First-principles data

crystal, space group, system, functional, remark, result, lab value
Sc3InN4, P21/m, +1.5% uniaxial strain along [100], DFT (PBE), -, mean electron effective mass 0.44 m_e, -
CsRbLu2Se4, P1, -, DFT (LDA), -, hole mass (harmonic mean over directions) 0.370 m_e, -
Pt (platinum), -, -, DFT (r2SCAN), -, bulk modulus 273 GPa, bulk modulus = 278.3 GPa (300 K)
TaNbO5, P1, -, DFT (PBE), doubtful, mean electron effective mass 2.31 m_e, -
Cu3AgCl4, P-43m, -, DFT (r2SCAN), -, hole mass (harmonic mean over directions) 1.040 m_e, -
HfCoNi₂Si₄, Pm, -, DFT (PBE), -, density of states within about 0.2 eV of the Fermi level 0.457 states/eV per atom, -
NaN₃ (sodium azide), C2/m, -, rev-vdW-DF2, -, mean electron effective mass 1.03 m_e, -
IrRu₃Si₄, Pm, -, DFT (LDA), -, density of states within about 0.2 eV of the Fermi level 0.493 states/eV per atom, -
Ca₂TiMoO₆, P4/mmm, on the lattice of Ca2TiMnO6, DFT (PBE), -, density of states at the Fermi level 0.243 states/eV per atom, -
Cd₃HgS₂Se₂, Pmm2, -1.5% biaxial strain in the (100) plane, B3LYP, -, computed band gap 1.58 eV, -
Ba₆In₂NF, Fm3̄m, -, PET-MAD-S 1.6 (machine-learned potential), -, volume 34.4 Å³/atom, -
Rb₇CrAs₄, Pmn2₁, -, DFT (PBE), -, volume 37.5 Å³/atom, -